First-principles data

TiNiCuSi2 (space group I-4m2) was studied in MACE-MPA-0 (machine-learned potential), where its bulk modulus equals 150 GPa. Cd5ZnSeS3Te2 (space group Cm) was studied in PET-MAD-S 1.6+D3(BJ) (machine-learned potential), where its volume equals 27.4 Å³ per atom.